Calculations on tetragonal aluminum tantalum selenide AlTaSe4 (I41md, no. 109) with SevenNet-0 (machine-learned potential) yield a wavenumber of the lowest-lying optical phonon at the Brillouin zone centre (negative if imaginary) of -38.16 1/cm. Calculations on hexagonal tantalum niobium nitride Ta2NbN3 (P-6, no. 174) with PET-OMat-S (machine-learned potential) yield a wavenumber of the lowest-lying optical phonon at the Brillouin zone centre (negative if imaginary) of 154.3 1/cm. With PET-MAD-S 1.6 (machine-learned potential), we obtain for orthorhombic niobium tungsten titanium oxide NbWTi2O8 (Imm2, no. 44) a wavenumber of the lowest-lying optical phonon at the Brillouin zone centre (negative if imaginary) of 34.49 1/cm. With PET-OMat-S (machine-learned potential), we obtain for Co3Pb2 (R-3m) a wavenumber of the lowest-lying optical phonon at the Brillouin zone centre (negative if imaginary) of 38.51 1/cm. With DFT-PBEsol, we obtain for trigonal ordered Ge0.5Si0.5C (P3m1, no. 156) ((0001)-plane biaxial strain: +2%, cell clamped out of plane) a wavenumber of the lowest-lying optical phonon at the Brillouin zone centre (negative if imaginary) of 132.5 1/cm and an average high-frequency dielectric constant of 7.745. With GFN1-xTB (tight binding), we obtain for GeSi3 (P2/m) a wavenumber of the lowest-lying optical phonon at the Brillouin zone centre (negative if imaginary) of 71.29 1/cm. With RPBE, we obtain for hexagonal Na3Sb (+1.6% biaxial strain parallel to (0001)) a wavenumber of the lowest-lying optical phonon at the Brillouin zone centre (negative if imaginary) of 37.58 1/cm. With PET-OMat-S (machine-learned potential), we obtain for tetragonal CoRuGeSi (P4mm, no. 99) a wavenumber of the lowest-lying optical phonon at the Brillouin zone centre (negative if imaginary) of 121.1 1/cm. With DFT-PBEsol, we obtain for orthorhombic Pt2AgZn intermetallic (Pmmm, no. 47) a wavenumber of the lowest-lying optical phonon at the Brillouin zone centre (negative if imaginary) of 76.09 1/cm. With DFT-r2SCAN, we obtain for hcp Mg (P63/mmc, no. 194) a wavenumber of the lowest-lying optical phonon at the Brillouin zone centre (negative if imaginary) of 134.7 1/cm. With MEAM (force field), we obtain for tetragonal MnFeCo6 intermetallic (P4/mmm, no. 123) a wavenumber of the lowest-lying optical phonon at the Brillouin zone centre (negative if imaginary) of 136.1 1/cm. With PET-OMat-S (machine-learned potential), we obtain for orthorhombic yttrium scandium gallium nitride YScGaN3 (Imm2, no. 44) a wavenumber of the lowest-lying optical phonon at the Brillouin zone centre (negative if imaginary) of -171.3 1/cm.